crystal	symmetry	case	functional	remark	κph at T = 200 K [W m-1 K-1]	κph at T = 400 K [W m-1 K-1]	κph at T = 600 K [W m-1 K-1]
IGZO	R3m	Hf on the In site, ordered approximant, 1e20 defects/cc, each with charge +1, excl. free-carrier scattering, directional avg.	r2SCAN + T-matrix and Boltzmann transport	this method missed its lab check on dopants that give free carriers; the defect's scattering is probably a little low; the real, disordered material conducts heat much less well	36.3	15.6	10.0